HSE06+D3(BJ) run on SiSeSF5 [Cm] (remark: doubtful: the cell and its end members may not have kept one structure) finished: energy of mixing from SiSe2F5 and SiS2F5 in the C2/m structure = -8.565 meV/atom